Computed values

Q: What does RPBE//rev-vdW-DF2 give for the reaction Ru(PhEt)(chd)* → Ru(PhEt)* + chd* on Ru(0001) precovered with 7.5 NH per nm² (1.59 nm² cell, PhEt: ethylbenzene, chd: 1,3-cyclohexadiene) (remark: DFT didn't follow the whole path; the reactant is unbound in this method, so this means little)?
A: The activation barrier from the adsorbed reactant is 3.18 eV.

Task: estimate the rev-vdW-DF2 result for the splitting of adsorbed Ta(NH3)F5 into adsorbed Ta(NH3)F4 and one fluorine adatom on the nitrogen-terminated (10-11) plane of epsilon-phase TaN (remark: this method missed its lab check).
Answer: activation barrier from the adsorbed reactant 0.27 eV